Computed values

Formula; Symmetry; Case; Method; Remark; Result
the gas-phase dissociative electron attachment e⁻ + Se(OH)(OiPr) → Se(OH) + OiPr⁻; -; -; ωB97M-V//ωB97X-D3(BJ); not checked against measurements; 0 K thermochemical limit for the reaction 0.73 eV
anatase TiO2 with 2 Zr for Ti in 8 formula units; -; one quasi-random cell, stress-free, space group P-1, the ideal anatase cell's axes a ≤ b, single domain at 0 K and fixed strain; DFT-PBEsol; the same calculation in r2SCAN+rVV10 missed its lab check; "average static permittivity ⟨εs⟩ 55.5; static dielectric constant ε0 in the a direction 85.4; static permittivity in the b direction 54.1; c-axis static κ 27.1"
gaseous ScF2; -; name: scandium difluoride; binary-encounter-Bethe (BEB) theory on Hartree-Fock orbitals with an ωB97M-V threshold; "not checked against measurements; Hartree-Fock's electronic state may differ from DFT's"; "total cross section for ionization by electron impact at 8 eV 0.181 Å²; total cross section for ionization by electron impact at 10 eV 0.587 Å²; total cross section for ionization by electron impact at 12 eV 0.921 Å²; total cross section for ionization by electron impact at 15 eV 1.29 Å²; total cross section for ionization by electron impact at 20 eV 2.08 Å²; total cross section for ionization by electron impact at 30 eV 3.50 Å²"
a-InGaZnO4 (low density, 4.75 g/cc); -; "In atom (bonded to 5 O; 3.64 Å from the defect) at an O vacancy holding one H (charge +1; as H on metal; the missing O was bonded to 3 In; nearest metals In at 1.9 Å, In at 2.1 Å, In at 2.1 Å, Zn at 3.2 Å and Zn at 3.4 Å)"; HSE06 on r2SCAN geometries; "such values missed their lab check, which had only other elements; a learned potential made the glass"; QCC C_Q for In-115 410 MHz
cubic BAs; F-43m; vacancy on As's site, charge +1, no free-carrier scattering, 1e20 defects/cm³; PBEsol (partly with r2SCAN force constants) + T-matrix and Boltzmann transport; "the same calculation in r2SCAN missed its lab check on dopants that give free carriers; from a small supercell, whose images affect the defect strongly; a lower structure may have been missed; this charge state may not be the stable one"; "mean defect scattering rate of 1.5 THz phonons 1.8 ns⁻¹; mean defect scattering rate of 2 THz phonons 6.1 ns⁻¹; mean defect scattering rate of 3 THz phonons 39 ns⁻¹; mean defect scattering rate of 4 THz phonons 110 ns⁻¹; mean defect scattering rate of 6 THz phonons 100 ns⁻¹; mean defect scattering rate of 8 THz phonons 88 ns⁻¹"
gas-phase dissociation BH2(OtBu) → BH2 + OtBu; -; -; B2GP-PLYP-D3(BJ)//ωB97X-D3(BJ); not checked against measurements; ΔE_diss(0 K) 6.00 eV
first transition state in the aqueous cleavage of the Si-N bond of Si(NH2)(OH)2-NHSiH3 (a cluster model of silicon nitride) by water; -; "3 further explicit waters, in pure water, associative path; at this point: Si-O forms and 2 H transfers"; ωB97M-V/SMD//B3LYP-D4; -; "WBI of the Si–N bond to the leaving group 0.76; net atomic charge of the silicon centre from intrinsic atomic orbitals 1.80 e; IAO charge q(N) of the leaving atom -1.19 e; WBI of the forming Si–O bond 0.39"
amorphous Al2O3 with 7.2 OH per nm²; -; "reaction [C6H5S]* + MoCl5 → Cl* + [C6H5S]MoCl4 at a full inhibitor layer of benzenethiol (bound by PhSH + OH* → C6H5S* + H2O; 2.7 per nm²), 1.11 nm² cell"; r2SCAN+rVV10; "not checked against measurements; one patch of a glass that a learned potential made; the slab has a lower form"; reaction energy from the separated reactants to the separated products -0.71 eV
zinc-blende AlP; F-43m; F on P's site; r2SCAN with HSE06 band edges; a further charge may be stable; "max. stable charge state q 2 e; lowest stable charge state 0.00 e"
gas-phase ion-pair formation e⁻ + Et2S2 → CH3CH2SS⁻ + C2H5⁺ + e⁻; -; parent molecule: diethyl disulfide; PBE0-D3(BJ)//ωB97X-D3(BJ); not checked against measurements; 0 K thermochemical limit for the reaction 8.93 eV
H_i in a-In-Ga-O (In:Ga = 1:1); -; sample #4 (180 atoms), Fermi level at the CBM, relative to ½H2; HSE06 (relaxed in HSE06); "a learned potential made the glass; not checked against measurements; includes a lasting rearrangement of the glass"; minimum E_form over sites (q = -1, hydroxyl next to 2 trapped electrons) -0.65 eV
amorphous HfO2 with 6.7 OH per nm²; -; "bis(ethylcyclopentadienyl)ruthenium adsorbed on a full inhibitor layer of butylphosphonic acid (bound by BuPO3H2 + OH* → PC4H10O3* + H2O; 3.3 per nm²), less one molecule per cell,, 1.19 nm² cell, gas at 10 Pa"; transition-state theory on rev-vdW-DF2//r2SCAN+rVV10; "not checked against measurements; one patch of a glass that a learned potential made; with estimated vibrations"; common logarithm of the fraction of sites occupied by the intact molecule at equilibrium at 250 °C, disregarding reactions -2.9
SiH2I2 on amorphous SiO2 with 4.1 OH/nm²; -; associative (non-dissociative) adsorption at 0.69 nm⁻²; r2SCAN+rVV10; "one small patch, and a learned potential made the glass; the surface is metastable, as it has a lower form"; "shortest H-bond distance r(H···I), surface O-H donor 2.62 Å; largest change in I-Si bond length on adsorption 0.054 Å; largest change in Si-H bond length on adsorption -0.004 Å"
reaction Ni(Cp)* → Ni(cyclo[CCHCHCHCH])* + H* on Ni-terminated δ-Ni2Si(100) (axes b < a < c); -; -; harmonic transition-state theory on optB88-vdW//rev-vdW-DF2; the same calculation in rev-vdW-DF2 missed its lab check on barriers; "log10 kf(200 °C) in s⁻¹ 4.2; log10 kf(300 °C) in s⁻¹ 5.8; log10 kf(400 °C) in s⁻¹ 6.8; log10 of the reverse rate constant in s⁻¹ at 300 °C, per site at unit coverages 10.9"
Al3Y; P63/mmc; interstitial Al, in an open site, not as a dumbbell, lowest such form found; r2SCAN + dilute-defect thermodynamics; not checked against measurements; "apparent defect formation energy at 300 °C, stoichiometric composition 3.33 eV; Arrhenius formation energy at 300 °C in Al-rich material (0.2 at.% excess Al) 2.92 eV; Arrhenius formation energy at 300 °C in Y-rich material (0.2 at.% excess Y) 4.08 eV"
aluminum (110) surface, bare before adsorption, with 2.2 × 10¹⁴ F atoms/cm² adsorbed; -; surface area of 0.90 nm² per cell; rev-vdW-DF2//r2SCAN+rVV10; r2SCAN+rVV10 missed its lab check on level shifts; "work function (WF) 5.24 eV; ΔΦ relative to the unmodified surface 0.98 eV"
a-InZnO (In:Zn = 1:2); -; "O atom (bonded to 2 In and 1 Zn; 3.61 Å from the defect) at an O vacancy holding one H (charge -1; as H on metal; the missing O was bonded to 4 In; nearest metals In at 1.9 Å, In at 2.2 Å, In at 2.3 Å, In at 2.7 Å and Zn at 2.9 Å)"; LAK on r2SCAN geometries; "such values missed their lab check; a learned potential made the glass; it may ionize in a larger cell; metals trap two of the electrons, and in HSE06 such forms are almost never as stable as charge +1; the sign means little, as η is near 1"; ¹⁷O quadrupole coupling C_Q (eQV_zz/h) 4.27 MHz
unsupported (110) nanosheet comprising 6 cationic layers of m-ZrO2 (P21/c); -; before adsorption; r2SCAN+rVV10; not checked against measurements; "surface stress σs parallel to the 5.29 Å side of the cell (+ tensile, − compressive) -2.62 N/m; surface stress in the in-plane direction orthogonal to the 5.29 Å edge of the surface cell (positive values tensile) 1.76 N/m; magnitude of the shear component of the surface stress along the 5.29 Å axis 0.12 N/m"
wurtzite GaN alloyed with Sc at 16.7% of the cation sites; -; zero stress, one Ga40Sc8N48 special quasirandom structure (SQS); r2SCAN+rVV10; -; "average AIM (Bader) charge of Ga 1.65 e; average AIM (Bader) charge of Sc 1.90 e; average AIM (Bader) charge of N -1.69 e"
decomposition of adsorbed Sc(CH3C(CH2)CH3)Br2 to adsorbed ScBr2 and CH3C(CH2)CH3 species on the Al/Sc-terminated (111) surface of Al3Sc; -; -; RPBE//rev-vdW-DF2; -; reaction barrier measured from the adsorbed reactant 1.03 eV
reaction TiCl4* + H* → TiCl3* + HCl* on Si-terminated C54-TiSi2(111); -; -; harmonic transition-state theory on r2SCAN+rVV10//rev-vdW-DF2; the same calculation in rev-vdW-DF2 missed its lab check on barriers; "log10 of the forward reaction rate per site in s⁻¹ at unit coverages and 200 °C -0.5; log10 of the forward reaction rate per site in s⁻¹ at unit coverages and 300 °C 1.9; log10 of the forward reaction rate per site in s⁻¹ at unit coverages and 400 °C 3.6; log10 of the reverse rate constant in s⁻¹ at 300 °C, per site at unit coverages 9.2"
monolayer H-MoSTe (Te-Mo-S from bottom to top) on monolayer MoSe2 with AbA BaB stacking; -; bottom-up stacking notation, uppercase anions, strained into a commensurate 1×1 cell; rev-vdW-DF2; not checked against measurements; "potential step (top vacuum minus bottom vacuum) -1306.4 mV; interlayer shear phonon frequency with the layers treated as rigid 19.9 1/cm; LB mode frequency (rigid-layer approximation) 30.9 1/cm"
gaseous HfOCl⁺; -; cation of: chlorooxohafnium; ωB97M-V//ωB97X-D3(BJ); -; 2S+1 (ground state) 1
gas-phase reaction Hf(CH3O)(MeCp)2(CH3) → Hf(cyclo[C(CH2)CHCHCHCH])(MeCp)(CH3) + CH3OH; -; -; transition-state theory on PBE0-D3(BJ) with Lindemann falloff; "the same calculation in ωB97M-V missed its lab check on main-group rates; the saddle lies below the separated products"; log10 k(T, p) in s⁻¹ for T = 300 °C, p = 100 Pa, bath gas N2 -5.3
Cl at a Ru site of the [-111] Σ7 (321) symmetric tilt grain boundary in RuAl with the CsCl structure; -; lowest-energy site, one solute atom per 1.00 nm²; DFT (r2SCAN); -; "shortest Cl-Ru distance from the solute 2.40 Å; shortest Cl-Al distance from the solute 2.53 Å; Bader charge of the chlorine solute -0.87 e; Voronoi cell volume of the Cl solute 16.9 Å3"
amorphous In-Ga-Zn oxide (In:Ga:Zn = 3:1:2); -; "O atom (bonded to 3 In; to 3 In and 1 Zn without the defect; 2.82 Å from the defect) at interstitial H (charge -1; as H on metal; nearest metals In at 1.8 Å, In at 2.1 Å, Zn at 2.6 Å, Ga at 3.1 Å and In at 3.2 Å)"; DFT (r2SCAN); "not checked against measurements; a learned potential made the glass; usually not the lowest form at this charge; without the cell's charged background, about 0.2 eV higher per unit of positive charge; with the core hole its sign may differ"; "ΔEB(O 1s, initial state) with respect to the pristine-film O average -0.48 eV; O 1s binding energy shift in the initial-state approximation, relative to the same atom without the defect -0.28 eV"
zinc-blende gallium monoarsenide; -; (Si(As) + Si(Ga)) complex, charge 0, C3v symmetry, local vibrational mode: the highest of 4, shared by the defect's Si and Si; DFT (r2SCAN); -; "wave number within the harmonic approximation 454 1/cm; vibrational wavenumber in the harmonic approximation using a cell with 64 sites and a single k point 458 1/cm; mode wavenumber in the harmonic approximation when both Si atoms in the defect are ³⁰Si rather than ²⁸Si 439 1/cm"
gaseous MgEt2; -; name: diethylmagnesium; ωB97M-V//ωB97X-D3(BJ); -; ΔE_relax (cation, neutral geometry → cation geometry) -0.41 eV
non-crystalline Si3N4 with areal densities of 4.3 fluorine atoms/nm² and 4.3 NH groups/nm²; -; etch step (*N)3SiF + HCl(g) → (*N)2SiClF + *NH (HCl breaking the Si-N back bond), at the silicon atom that originally has one 1.58 Å Si-F bond and 1.73, 1.77 and 1.80 Å Si-N bonds, losing the 1.77 Å bond, 1.16 nm² per cell; RPBE//r2SCAN+rVV10; "not checked against measurements; its edge-sharing tetrahedra may be unusually reactive; one patch of a glass that a learned potential made; one site of one small amorphous model; the surface is metastable, as it has a lower form"; ΔE (separated reactants → product) 0.80 eV
interstitial O near the a-Al2O3/a-InGaZnO4 interface; -; site in a-InGaZnO4 at 1.5 Å from interface no. 1, bound to 1 O in the +2 state and to 1 Al plus 1 Ga in the -2 state; TASK; "one site in one model; shallow levels aren't counted; includes a wider rearrangement of the stack; the defect moves or rebonds away from this site; its depth differs with its charge"; "most stable defect charge state with the Fermi energy at the amorphous InGaZnO4 valence-band edge 2 e; defect charge state with the Fermi level at the conduction band edge of amorphous InGaZnO4 -2 e"
Pt (platinum); Fm-3m; freestanding (111) thin film (t = 0.45 nm), 2 ML, T = 300 K, I ∥ [1-21]; RPBE on rescaled PBEsol geometries; not checked against measurements; "width-normalized ballistic conductance 11.5 G₀/nm; conductance per unit cross-section in the ballistic limit 1.93 ×10¹⁵ S/m²; ballistic G/A as a fraction of the bulk value 0.946; CRTA conductivity divided by the bulk value at identical τ 0.920"
amorphous multicomponent oxide with In, Ga and Zn cations in a mole ratio of 3:1:1; -; In atom (bonded to 6 O at 2.06 to 2.31 Å), non-defective cell, melt-quench realization 2; LAK on r2SCAN geometries; "such values missed their lab check, which had only other elements; a learned potential made the glass"; QCC C_Q for In-115 81 MHz